First-principles data

DFT-PBE gives the (010) surface of Mg4SeTe3 [Cm] (4.5 Å film) a ⟨d_NN⟩ of 2.635 Å, a distance between the top and bottom atomic planes of the slab of 3.111 Å and a minimum atomic pair distance r_min of 2.522 Å.